Simulation summary

At the DFT-HSE06 level, SnTiPt2Se8 (space group P2/m) shows a calculated Eg of 0.56 eV.